Crystal & Space group & Functional & Remark & Magnetic moment [μB per atom] \\
\hline
Ir2DySi2 & I4/mmm & r²SCAN & 4f moments left out & 0.00 \\
Rb2LiTbCl6 & Fm-3m & r2SCAN+rVV10 & 4f moments left out & 0.00 \\
monoclinic HfK$_2$Se$_3$ & C2/m & r2SCAN+rVV10 & - & 0.00 \\
tetragonal RuY$_2$Zn$_4$ & P4/nmm & r²SCAN & - & 0.00 \\
Cd2SnSiP4 & I-4 & HSE06 & - & 0.00 \\
orthorhombic CaCrO$_4$Pr & Cmc2$_1$ & r2SCAN+U & 4f moments left out & 0.00 \\
cubic O$_{24}$Pb$_8$Ti$_7$V & Pm-3m & HSE06 & - & 0.00 \\
triclinic Bi$_{17}$O$_{36}$VY$_6$ & P1 & r²SCAN & the magnetic order is undecided & 0.03 \\
triclinic Hf$_2$MoO$_6$ & P-1 & r2SCAN+U & the magnetic order is undecided & 0.22 \\
tetragonal BeCu$_2$S$_4$Si & I-42m & HSE06 & - & 0.00 \\
orthorhombic Ga$_2$GeH$_2$O$_6$ & Pna2$_1$ & r²SCAN & - & 0.00 \\
tetragonal As$_2$Ba$_3$Cr$_2$O$_5$Sc$_2$ & I4/mmm & r²SCAN & - & 0.00 \\